Calculated properties

Compound; Symmetry; System; Theory; Remark; Result
amorphous ZrSiO4; -; one triplet O2 molecule; r2SCAN+rVV10; "not checked against measurements; a learned potential made the glass; the search can miss sites where the gas takes an electron or reacts"; "solution energy at the lowest site (from the free gas, negative if bound, median over 5 cells) 0.02 eV; solution energy at the lowest site with zero-point energy (from the free gas, negative if bound, median over 5 cells) 0.07 eV"
amorphous In-Zn-O with In:Zn = 2:1; -; O atom (bonded to 2 In and 2 Zn at 1.87 to 2.26 Å), defect-free, quenched sample 6; r2SCAN with semicore states; "such values missed their lab check; a learned potential made the glass"; quadrupole coupling C_Q of ¹⁷O -2.38 MHz
h-BN; P63/mmc; Mg on B's site, net spin 2 μB at charge +1 and 1 μB at charge 0; DD-r2SCAN; "it has rearranged away from the named sites; from an extrapolated curve; such barriers missed their lab check, and real ones can be far lower"; classical capture barrier from the configuration-coordinate curves (hole capture at charge 0) 0.44 eV
surface-bound CHCHN on aluminum-terminated Ni₂Al₃(10-11); -; -; rev-vdW-DF2; -; "net Bader charge on the adsorbate -2.40 e; work function change on adsorption (one adsorbate per 1.21 nm²) -0.08 eV; highest harmonic wavenumber of the adsorbate 2994 cm-1"
Ge(100)-(2×1), with one Cl on each dimer atom; -; "C atom (in C8H24HfN4; bonded to 3 H and N; C-N 1.45 Å; one of 6 alike) of reacted Hf(NMe2)4 (turned into C8H24ClHfN4 (with Cl from the slab, on Ge)), coverage 0.78 per nm²"; r2SCAN on r2SCAN+rVV10 geometries; other products may be lower; "Bader charge of C (ground state) 0.48 e; Bader charge of C (with the core hole, counting its charge) -0.72 e; adsorbate's gain of Bader electrons with the core hole (which overstates the charge transfer) 0.12; range of the initial-state C 1s shifts over the like atoms (highest less lowest) 0.60 eV"
C:HfO₂ (antipolar Pbca, C on 3.12% of anion sites, compensating V_O on 3.12% of O sites); -; stress-free, Hf32C2O60 cell; HSE06 on r2SCAN+rVV10 geometries; not checked against measurements; energy relative to the polar Pca21 phase -39.0 meV per formula unit
Ge₄Se₃S; P-1; I(S) center, an ordered alloy; r2SCAN+rVV10; -; Bader charge of the I atom (defect charge +1) -0.34 e
clean InP(110); -; reaction AlMe3 → AlMe2* + Me* (dissociative adsorption), 1.47 nm² cell; ωB97M-V//r2SCAN+rVV10; r2SCAN+rVV10 missed its lab check on barriers; "activation barrier (from the adsorbed state) 0.34 eV; transition-state energy (relative to the separated reactants) -1.05 eV; reverse barrier 0.35 eV"